DFT results

With PBEsol, we obtain for a neutral Sb vacancy in TaFeSb in I-4m2 (under -0.5% of biaxial strain in the (001) plane (on the ordered crystal's own axes), 24-atom cell) a mean radial displacement of the defect's first coordination shell (positive outward) of -0.003 Å and a maximum atomic displacement in the host lattice of 0.030 Å.
Calculations on a neutral H interstitial in Y2TaNbO8 in C2 (24-atom cell) with HSE03 yield a calculated largest energy gap near the Fermi level of 3.320 eV, a calculated energy separation between the highest filled and lowest empty states of 1.488 eV, a total spin magnetic moment of the cell of 1 μB and a largest single-site spin moment (m_max) of 0.817 μB.